Simulation summary

With r2SCAN ΔSCF on r2SCAN+rVV10 geometries, we obtain for a B atom (in BF2; bonded to 2 F, and to N of the surface) of reacted BF3 (split into BF2 (on Al and N) and F (on Al)) on pristine AlN (10-10) facet (adsorption density 1.08 nm⁻²) (remark: not checked against measurements; other products may be lower) an initial-state contribution to the boron 1s chemical shift from boron with 3 bonded fluorine neighbours in BF3 vapour of -0.81 eV.